Calculated properties

compound & symmetry & system & theory & result \\
\hline
Sc$_2$Te$_5$O$_{13}$ & P$\bar{1}$, No. 2 & - & r2SCAN+rVV10 & RMS atomic displacement (O, a axis, 298 K) 0.105 angstrom; O rms displacement from equilibrium along b, ⟨u_b²⟩^(1/2), at 298 K 0.102 angstrom; square root of the c-axis mean-square displacement (MSD) of O at 298 K 0.101 angstrom \\
Ga$_2$Te$_5$ (digallium pentatelluride) & Cc, No. 9 & electrons & HSE06 with spin–orbit coupling & thermopower S with 1e+18 carriers/cm³ at 900 K -610 μV/K; thermopower S with 1e+19 carriers/cm³ at 900 K -448 μV/K; thermopower S with 1e+20 carriers/cm³ at 900 K -250 μV/K; thermopower S with 1e+21 carriers/cm³ at 900 K -69 μV/K \\
BaSn$_3$O$_4$ & P$\bar{6}$2c, No. 190 & - & DFT (r2SCAN) & average phonon frequency of the Ba atoms 94 cm-1; average phonon frequency of the Sn atoms 143 cm-1; average phonon frequency of the O atoms 372 cm-1 \\
Rb2S5 & P212121 & at 300 K & r2SCAN+rVV10 & lattice thermal conductivity along the a axis within a single 100 nm grain 0.39 W/mK; lattice thermal conductivity along the b axis within a single 100 nm grain 0.51 W/mK; κ$_L$ along c in a single 100 nm grain 0.31 W/mK \\